1. GdO₂ in C2/m: r2SCAN electrons per atom (filled shells, Gd 5d) 1.2, band centre from the valence band top (filled shells, Gd 5d) -2.69 eV, electrons per atom (filled shells, Gd 4f) 7.1, band centre from the valence band top (filled shells, Gd 4f) -2.47 eV, electrons per atom (filled shells, O 2p) 4.6, band centre from the valence band top (filled shells, O 2p) -2.49 eV
2. CrRh₂ in Cmcm: r2SCAN electrons per atom (filled shells, Cr 3d) 4.9, band centre from the Fermi level (filled shells, Cr 3d) -2.11 eV, electrons per atom (filled shells, Rh 4d) 8.2, band centre from the Fermi level (filled shells, Rh 4d) -3.04 eV
3. MgFeGaO4 in Imma: r²SCAN+U electrons per atom (filled shells, O 2p) 5.2, band centre from the valence band top (filled shells, O 2p) -2.91 eV
4. lithium orthothioborate (Li₃BS₃) in Pnma: r2SCAN electrons per atom (filled shells, B 2p) 2.3, electrons per atom (filled shells, S 3p) 4.9, band centre from the valence band top (filled shells, S 3p) -1.88 eV
5. Ti₆IrBi₂ in P-62m: r2SCAN electrons per atom (filled shells, Ti 3d) 2.9, band centre from the Fermi level (filled shells, Ti 3d) -1.60 eV, electrons per atom (filled shells, Ir 5d) 7.9, band centre from the Fermi level (filled shells, Ir 5d) -3.68 eV, electrons per atom (filled shells, Bi 6s) 1.6, band centre from the Fermi level (filled shells, Bi 6s) -12.02 eV
6. C₁₇H₁₄ClNO₂ in P-1: r²SCAN+rVV10 electrons per atom (filled shells, N 2p) 3.1, band centre from the valence band top (filled shells, N 2p) -3.86 eV, electrons per atom (filled shells, Cl 3p) 5.1, band centre from the valence band top (filled shells, Cl 3p) -3.40 eV
7. Ba₂CaPd₂ in Immm: r2SCAN electrons per atom (filled shells, Ba 5p) 6.0, band centre from the Fermi level (filled shells, Ba 5p) -14.13 eV, electrons per atom (filled shells, Pd 4d) 9.7, band centre from the Fermi level (filled shells, Pd 4d) -2.66 eV
8. LiPbYCl₆ in P-31c: r²SCAN+rVV10 electrons per atom (filled shells, Pb 6s) 2.0, band centre from the valence band top (filled shells, Pb 6s) -5.84 eV, electrons per atom (filled shells, Pb 6p) 1.2, electrons per atom (filled shells, Y 4d) 1.6, electrons per atom (filled shells, Cl 3p) 5.5, band centre from the valence band top (filled shells, Cl 3p) -1.81 eV
9. Ti₅CrGa₂ in P-4m2: r2SCAN electrons per atom (filled shells, Ti 3d) 2.9, band centre from the Fermi level (filled shells, Ti 3d) -1.39 eV, electrons per atom (filled shells, Cr 3d) 5.0, band centre from the Fermi level (filled shells, Cr 3d) -1.86 eV, electrons per atom (filled shells, Ga 4s) 1.2, band centre from the Fermi level (filled shells, Ga 4s) -7.04 eV
10. CoGaAlO₄ in P4₁22: r²SCAN+U electrons per atom (filled shells, Al 3p) 0.6, band centre from the valence band top (filled shells, Al 3p) -4.45 eV, electrons per atom (filled shells, O 2p) 5.1, band centre from the valence band top (filled shells, O 2p) -3.47 eV
11. Ru₂Zn₂P in P4/mbm: r2SCAN electrons per atom (filled shells, Ru 4d) 7.7, band centre from the Fermi level (filled shells, Ru 4d) -2.84 eV, electrons per atom (filled shells, Zn 3d) 10, band centre from the Fermi level (filled shells, Zn 3d) -7.53 eV, electrons per atom (filled shells, P 3p) 3.4, band centre from the Fermi level (filled shells, P 3p) -5.49 eV
12. KH₃Se₂O₈ in P2₁/c: r2SCAN electrons per atom (filled shells, O 2p) 4.9, band centre from the valence band top (filled shells, O 2p) -2.24 eV